Simulation summary

PBE run on zinc-blende Si0.5Ge0.5 finished: mean atomic volume = 22.1 Å3/atom
r2SCAN run on monoclinic V2Pt5NiSi8 [Pm] finished: mean atomic volume = 14.5 Å3/atom